Crystal & Theory & Remark & Thermal conductivity at 300 K from Allen-Feldman theory [W m⁻¹ K⁻¹] & α(300 K) [mm²/s] \\
\hline
amorphous Si32.3Ca8.1O33.4N26.2 & r2SCAN+rVV10 & a learned potential made the glass; this method failed its lab check; its conductivities tend to be low & 0.995 & 0.501 \\
amorphous Si91Ti9 oxide & r2SCAN+rVV10 & a learned potential made the glass; this method failed its lab check; its conductivities tend to be low & 0.925 & 0.546 \\
amorphous Nb62Ti20Al11Si7 oxide & r2SCAN+rVV10 & a learned potential made the glass; this method failed its lab check; its conductivities tend to be low & 0.878 & 0.396 \\
amorphous Hf62Si38 oxynitride with 27% N & r2SCAN+rVV10 & a learned potential made the glass; this method failed its lab check; its conductivities tend to be low & 0.667 & 0.294 \\
amorphous Bi4.5Al2.8Te27.3O65.5 & r2SCAN+rVV10 & a learned potential made the glass; this method failed its lab check; its conductivities tend to be low & 0.501 & 0.245 \\
amorphous Ge15Te46Se39 & r2SCAN+rVV10 & a learned potential made the glass; this method failed its lab check; its conductivities tend to be low & 0.126 & 0.106 \\
amorphous Hf31.6Al7.9O31.5N29 & r2SCAN+rVV10 & a learned potential made the glass; this method failed its lab check; its conductivities tend to be low & 0.782 & 0.320 \\
amorphous germanium-antimony-tellurium (40 at.% Ge, 9 at.% Sb and 51 at.% Te) & r2SCAN+rVV10 & a learned potential made the glass; this method failed its lab check; its conductivities tend to be low & 0.174 & 0.134 \\
amorphous Zr84Y16 oxide & r2SCAN+rVV10 & a learned potential made the glass; this method failed its lab check; its conductivities tend to be low & 1.04 & 0.412 \\
amorphous Si62N38 at 2.821 g/cm³ & r2SCAN+rVV10 & a learned potential made the glass; this method failed its lab check; its conductivities tend to be low & 1.00 & 0.506 \\
amorphous Al20.3Y9.2Hf8.8O61.8 & r2SCAN+rVV10 & a learned potential made the glass; this method failed its lab check; its conductivities tend to be low & 0.910 & 0.375 \\
amorphous Hf21Sc9.7Si6.9Al2.8O29.8N29.8 & r2SCAN+rVV10 & a learned potential made the glass; this method failed its lab check; its conductivities tend to be low & 0.777 & 0.324 \\
amorphous germanium-selenium-sulfur (38 at.% Ge, 54 at.% Se and 8 at.% S) & r2SCAN+rVV10 & a learned potential made the glass; this method failed its lab check; its conductivities tend to be low & 0.178 & 0.131 \\
amorphous Al21.6Y21.6O40.3N16.4 & r2SCAN+rVV10 & a learned potential made the glass; this method failed its lab check; its conductivities tend to be low & 0.892 & 0.400 \\
amorphous Ta16Nb12.6O71.4 & r2SCAN+rVV10 & a learned potential made the glass; this method failed its lab check; its conductivities tend to be low & 0.684 & 0.329 \\
amorphous silicon-selenium (21 at.% Si and 79 at.% Se) & r2SCAN+rVV10 & a learned potential made the glass; this method failed its lab check; its conductivities tend to be low & 0.136 & 0.111 \\